First-principles data

Ir2Ti(100) surface (Cmmm, no. 65), film 7.7 angstroms in thickness by DFT (PBEsol) → specific surface energy 3.31 J m⁻²